Task: estimate the r2SCAN, averaged at 300 K result for CsRbAsP2 (space group Fmmm).
Answer: mean hole mass 0.836 mₑ